PET-OMAD-S (machine-learned potential) gives RbLaO2 (R-3m) a second-order elastic constant C44 of 36.95 GPa, a Poisson's ratio (Voigt–Reuss–Hill average) of 0.224, a polycrystalline longitudinal elastic wave velocity vl of 5.518 km/s, a polycrystalline transverse sound velocity of 3.292 km/s and a Debye temperature from elastic constants of 405.0 K.

DFT-PBEsol gives MgO (under an applied pressure of 3 GPa) a second-order elastic constant C44 of 147.1 GPa, a Poisson's ratio (Voigt–Reuss–Hill average) of 0.192, a polycrystalline longitudinal elastic wave velocity vl of 9.747 km/s, a polycrystalline transverse sound velocity of 6.021 km/s and a Debye temperature from elastic constants of 943.6 K. When MgO (Fm-3m) at ambient pressure is measured, the Debye temperature is 946 K (calorimetric, low-temperature limit). When MgO (periclase, Fm-3m) at ambient pressure is measured, the C44 is 148 GPa (single crystal, 298 K). When MgO (rock salt, Fm-3m) at ambient pressure is measured, the Poisson's ratio is 0.18 (293 K), the longitudinal speed of sound is 9.707 km/s (300 K, Hill average from single-crystal constants, ultrasonic pulse) and the transverse speed of sound is 6.039 km/s (293 K, Hill average of single-crystal constants, resonance).